| compound | space group | system | method | result |
|---|---|---|---|---|
| La3Sn2Ge2 | Immm | 119Sn Mössbauer spectrum | DFT (r2SCAN) | tin isomer shift referenced to SnO$_{2}$ or CaSnO$_{3}$ 2.05 mm/s; Mössbauer quadrupole splitting of tin 1.58 mm/s; main component V$_{zz}$ of the EFG tensor at Sn -18.8 ×10²¹ V/m²; tin electric field gradient (EFG) asymmetry parameter 0.32 |
| Pd3Bi2Sb2 | C2/m | - | DFT (r2SCAN) | interband contribution to ε$_{2}$ at 3 eV 11; interband contribution to ε$_{2}$ at 5 eV 6.4 |